Calculated properties

clean (100)-oriented TiN surface, reaction [C4H9S]* + RuCpEt(CO)2 → [C4H9S]Ru(C5H5)Et(CO)* + CO (RuCpEt(CO)2 = dicarbonyl(cyclopentadienyl)(ethyl)ruthenium) at a full inhibitor layer of butanethiol (bound by BuSH → C4H9S* + ½ H2; 5.6 per nm²), less one molecule per cell,, 1.78 nm² supercell | rev-vdW-DF2//r2SCAN+rVV10 (remark: not checked against measurements; its electronic state is in doubt; other bonds change too; the reference layer relaxed to a lower form) | reaction energy (from the separated reactants to the adsorbed products) 2.11 eV
amorphous MoO₃ surface bearing 4.1 OH groups per square nanometer, a model of the native oxide on Mo metal, reaction O-H* + HfCl4 → O-HfCl3* + HCl at a full inhibitor layer of ethanol (bound by EtOH + OH* → C2H5O* + H2O; 3.4 per nm²), 1.46 nm² supercell | ωB97M-V//r2SCAN+rVV10 (remark: not checked against measurements; a structure isn't fully relaxed; one patch of a glass that a learned potential made; the separated products may be too high) | reaction energy (from the separated reactants to the separated products) 0.08 eV
bare Cu(111), reaction HfCp2Me2 → Hf(C5H5)2Me* + Me* (HfCp2Me2 = bis(cyclopentadienyl)dimethylhafnium) at a full inhibitor layer of butanethiol (bound by BuSH → C4H9S* + ½ H2; 6.1 per nm²), 1.48 nm² cell | optB88-vdW//r2SCAN+rVV10 (remark: not checked against measurements; a product has no bond to the surface, and might desorb; a surface atom is drawn up, over an unknown barrier) | reaction energy (from the separated reactants to the adsorbed products) 1.50 eV
Ge(100)-(2×1), with one H on each dimer atom, reaction Ge-H* + MoCl5 → Ge-MoCl4* + HCl, 1.28 nm² cell | HSE06-D3(BJ)//r2SCAN+rVV10 with a ωB97M-V cluster correction (remark: not checked against measurements) | reaction energy (from the separated reactants to the adsorbed products) -1.27 eV | reaction energy (from the separated reactants to the separated products) -0.99 eV | desorption energy of the gaseous product 0.28 eV
bare cubic-phase TaN(100) with a distortion, reaction HfCp2Cl2 → C10H9Cl2Hf* + H* (by C-H scission, with the H going to the surface's N; HfCp2Cl2 = dichlorobis(cyclopentadienyl)hafnium), 1.54 nm² supercell | r2SCAN+rVV10 (remark: not checked against measurements; a structure isn't fully relaxed; the ideal slab's distortion is peculiar to this cell) | reaction energy (from the separated reactants to the adsorbed products, with the surface annealed) -2.40 eV
bare (110) face of tungsten, reaction MoO2Br2 → MoO2Br* + Br* at a full inhibitor layer of bis(dimethylamino)dimethylsilane (bound by SiMe2(NMe2)2 → SiC4H12N* + C2H6N*; 1.3 per nm²), less one molecule per cell,, 1.48 nm² supercell | r2SCAN+rVV10 (remark: not checked against measurements; other bonds change too) | reaction energy (from the separated reactants to the adsorbed products) -5.26 eV
AlN(0001), with NH2 on three in four of the top Al atoms and NH3 on the rest, carrying the product of RuCpEt(CO)2 → Ru(C5H5)Et(CO)* + CO, reaction Ru(C5H5)Et(CO)* + H2 → RuH(C5H5)(CO)* + C2H6, 1.00 nm² supercell | r2SCAN+rVV10 (remark: not checked against measurements; the polar slab has an unscreened field; the precursor's own reaction is doubtful) | reaction energy (from the separated reactants to the separated products) -0.95 eV
amorphous Ta2O5 with 4.7 OH per nm², reaction O-H* + Ru(cymene)(chd) → O-Ru(cymene)(chd·H)* (Ru(cymene)(chd) = (1,3-cyclohexadiene)(p-cymene)ruthenium), 1.27 nm² cell | r2SCAN+rVV10 (remark: not checked against measurements; one patch of a glass that a learned potential made; other bonds change too; the slab has a lower form) | reaction energy (from the separated reactants to the adsorbed products) -1.17 eV
bare (111) face of iridium, reaction Hf(NMe2)4 → Hf(NMe2)3* + NMe2* (Hf(NMe2)4 = tetrakis(dimethylamido)hafnium), 1.02 nm² supercell | r2SCAN+rVV10 (remark: not checked against measurements) | reaction energy (from the separated reactants to the adsorbed products) -3.84 eV
Si(100)-(2×1), with one Cl on each dimer atom, reaction Cl* + HfCp(NMe2)3 → NMe2* + Hf(C5H5)Cl(NMe2)2 (HfCp(NMe2)3 = (cyclopentadienyl)tris(dimethylamido)hafnium), 1.18 nm² cell | r2SCAN+rVV10 (remark: not checked against measurements) | reaction energy (from the separated reactants to the adsorbed products) -1.37 eV | reaction energy (from the separated reactants to the separated products) -0.90 eV | desorption energy of the gaseous product 0.48 eV
amorphous WO₃ with 4.1 OH/nm² (model of the native oxide on W), reaction O-[C6H11]* + MoO2Cl2 → O-MoOCl2(O[C6H11])* at a full inhibitor layer of 3-hexyne (bound by hexyne + H* → C6H11*; 2.7 per nm²), 1.46 nm² supercell | rev-vdW-DF2//r2SCAN+rVV10 (remark: not checked against measurements; a surface atom is drawn up, over an unknown barrier; one patch of a glass that a learned potential made) | reaction energy (from the separated reactants to the adsorbed products) 0.84 eV
GaN(0001) with θ(OH) = 0.75 and θ(H₂O) = 0.25 per top-layer Ga atom, reaction O-H* + MoF6 → O-MoF5* + HF, 1.05 nm² supercell | optB88-vdW//r2SCAN+rVV10 (remark: not checked against measurements; the polar slab has an unscreened field; the slab has a lower form) | reaction energy (from the separated reactants to the adsorbed products) -1.20 eV | reaction energy (from the separated reactants to the separated products) -0.36 eV | reaction energy (from the separated reactants to the separated products, with the surface annealed) -0.81 eV | desorption energy of the gaseous product 0.84 eV
bare (0001) face of ruthenium, reaction Ru(EtCp)2 → C14H17Ru* + H* (by C-H scission; Ru(EtCp)2 = bis(ethylcyclopentadienyl)ruthenium) at a full inhibitor layer of acetone (bound by acetone → C3H5O* + ½ H2; 4.4 per nm²), 1.57 nm² supercell | optB88-vdW//r2SCAN+rVV10 (remark: not checked against measurements; the inhibitors move aside, over an unknown barrier) | reaction energy (from the separated reactants to the adsorbed products) 0.72 eV
amorphous Si3N4 with 4.3 NH2 and 4.3 NH per nm², reaction [C2H3O2]* + MoCp2H2 → H* + [C2H3O2]MoH(C5H5)2 (MoCp2H2 = bis(cyclopentadienyl)dihydridomolybdenum) at a full inhibitor layer of acetic acid (bound by AcOH + NH2* → C2H3O2* + NH3; 4.3 per nm²), less one molecule per cell,, 1.16 nm² cell | HSE06-D3(BJ)//r2SCAN+rVV10 (remark: not checked against measurements; its edge-sharing tetrahedra may be unusually reactive; one patch of a glass that a learned potential made; the slab has a lower form) | reaction energy (from the separated reactants to the adsorbed products) 0.46 eV | reaction energy (from the separated reactants to the separated products) 1.56 eV
hydroxylated hexagonal La2O3(0001), with 10.0 OH per nm², reaction O-H* + Ru(EtCp)2 → O-Ru(EtCp)* + EtCpH (Ru(EtCp)2 = bis(ethylcyclopentadienyl)ruthenium) at a full inhibitor layer of aniline (bound by aniline + OH* → C6H6N* + H2O; 3.3 per nm²), less one molecule per cell,, 1.20 nm² cell | HSE06-D3(BJ)//r2SCAN+rVV10 (remark: not checked against measurements; other bonds change too; the slab has a lower form; the surface has many forms, and lower ones may exist) | reaction energy (from the separated reactants to the adsorbed products) 1.66 eV | reaction energy (from the separated reactants to the separated products) 1.97 eV
low-cristobalite SiO₂(101) carrying 4.9 Si-H moieties per nm², reaction Si-H* + Hf(MeCp)2Me(OMe) → Si-OMe* + HfH(MeCp)2Me (Hf(MeCp)2Me(OMe) = methoxo(methyl)bis(methylcyclopentadienyl)hafnium), 1.63 nm² supercell | optB88-vdW//r2SCAN+rVV10 (remark: not checked against measurements) | reaction energy (from the separated reactants to the adsorbed products) -0.41 eV | reaction energy (from the separated reactants to the separated products) 0.36 eV | desorption energy of the gaseous product 0.77 eV
hydroxylated wurtzite ZnO(0001), with 5.6 bridging OH per nm², reaction O-H* + Ru(EtCp)2 → O-Ru(EtCp)* + EtCpH (Ru(EtCp)2 = bis(ethylcyclopentadienyl)ruthenium) at a full inhibitor layer of (dimethylamino)trimethylsilane (bound by SiMe3(NMe2) + H* → SiC3H9* + C2H7N; 2.8 per nm²), less one molecule per cell,, 1.44 nm² cell | HSE06-D3(BJ)//r2SCAN+rVV10 (remark: not checked against measurements; the polar slab has an unscreened field) | reaction energy (from the separated reactants to the adsorbed products) 1.23 eV
clean amorphous Al₂O₃, reaction HfCl4 → HfCl3* + Cl* at a full inhibitor layer of aniline (bound by aniline → C6H6N* + H*; 2.7 per nm²), 1.11 nm² supercell | HSE06-D3(BJ)//r2SCAN+rVV10 (remark: not checked against measurements; one patch of a glass that a learned potential made; other bonds change too) | reaction energy (from the separated reactants to the adsorbed products) -0.60 eV
Si0.5Ge0.5(100)-(2×1), with one H on each dimer atom, reaction Si-H* + RuCp2 → Si-Ru(C5H5)* + CpH (with further changes of bonds; RuCp2 = bis(cyclopentadienyl)ruthenium), 1.22 nm² cell | HSE06-D3(BJ)//r2SCAN+rVV10 (remark: not checked against measurements; one random arrangement of the alloy; other bonds change too) | reaction energy (from the separated reactants to the separated products) 0.31 eV
amorphous HfO₂ film surface with an areal OH density of 6.7/nm², reaction O-H* + Hf(NMe2)4 → O-Hf(NMe2)3* + HNMe2 (Hf(NMe2)4 = tetrakis(dimethylamido)hafnium) at a full inhibitor layer of 1-hexyne (bound by BuCCH + OH* → C6H9* + H2O; 5.0 per nm²), less one molecule per cell,, 1.19 nm² supercell | ωB97M-V//r2SCAN+rVV10 (remark: not checked against measurements; a surface atom is drawn up, over an unknown barrier; one patch of a glass that a learned potential made) | reaction energy (from the separated reactants to the adsorbed products) -0.43 eV
β-Mo₂N-type W₂N(001), tetragonal, bare, reaction MoCl5 → MoCl3* + Cl* + Cl* (in which further bonds part too), 1.46 nm² supercell | optB88-vdW//r2SCAN+rVV10 (remark: not checked against measurements; its electronic state is in doubt; other bonds change too; the slab has a lower form) | reaction energy (from the separated reactants to the adsorbed products, with the surface annealed) -7.43 eV
bare Rh(111), reaction Ru(EtCp)2 → C14H17Ru* + H* (by C-H scission; Ru(EtCp)2 = bis(ethylcyclopentadienyl)ruthenium), 0.99 nm² cell | rev-vdW-DF2//r2SCAN+rVV10 (remark: not checked against measurements; its electronic state is in doubt; r2SCAN+rVV10's magnetism here may be an artefact) | reaction energy (from the separated reactants to the adsorbed products, with the surface annealed) -2.54 eV
amorphous InGaZnO₄ film surface with an areal OH density of 6.9/nm², reaction RuCp2 → Ru(C5H5)* + C5H5* (RuCp2 = bis(cyclopentadienyl)ruthenium), 1.16 nm² supercell | rev-vdW-DF2//r2SCAN+rVV10 (remark: not checked against measurements; one patch of a glass that a learned potential made; other bonds change too; the slab has a lower form) | reaction energy (from the separated reactants to the adsorbed products) 1.36 eV
clean (100)-oriented TiC surface, reaction Ru(dmbd)(CO)3 → Ru(dmbd)(CO)2* + CO* (Ru(dmbd)(CO)3 = tricarbonyl(2,3-dimethylbutadiene)ruthenium), 1.21 nm² supercell | RPBE//r2SCAN+rVV10 (remark: not checked against measurements) | reaction energy (from the separated reactants to the adsorbed products) 0.26 eV
bare (110) face of molybdenum, reaction [O]* + MoO2Cl2 → Cl* + [O]MoO2Cl* at a full inhibitor layer of CF3COOH (bound by CF3COOH → C2OF3* + O* + ½ H2; 3.9 per nm²), 1.54 nm² supercell | rev-vdW-DF2//r2SCAN+rVV10 (remark: not checked against measurements; what leaves is a radical) | reaction energy (from the separated reactants to the separated products) 3.54 eV
bare (0001) face of cobalt, reaction Ru(acac)3 → Ru(acac)2* + acac* (Ru(acac)3 = tris(acetylacetonato)ruthenium), 1.47 nm² supercell | optB88-vdW//r2SCAN+rVV10 (remark: not checked against measurements) | reaction energy (from the separated reactants to the adsorbed products, with the surface annealed) -2.79 eV
hydroxylated monoclinic ZrO2(-111), with 4.5 bridging OH per nm², reaction O-H* + Mo(cht)(CO)3 → O-Mo(CO)3(cht·H)* (Mo(cht)(CO)3 = tricarbonyl(cycloheptatriene)molybdenum), 1.33 nm² cell | HSE06-D3(BJ)//r2SCAN+rVV10 (remark: not checked against measurements) | reaction energy (from the separated reactants to the adsorbed products) -0.81 eV
a-Si₂N₂O with NH₂, OH and NH surface densities of 1.7, 3.4 and 3.4 nm⁻², reaction N-H* + Hf(MeCp)2Me(OMe) → N-Hf(MeCp)2Me* + MeOH (Hf(MeCp)2Me(OMe) = methoxo(methyl)bis(methylcyclopentadienyl)hafnium), 1.18 nm² supercell | optB88-vdW//r2SCAN+rVV10 (remark: not checked against measurements; its edge-sharing tetrahedra may be unusually reactive; one patch of a glass that a learned potential made; the slab has a lower form) | reaction energy (from the separated reactants to the adsorbed products) -0.66 eV | reaction energy (from the separated reactants to the separated products) 0.14 eV | desorption energy of the gaseous product 0.80 eV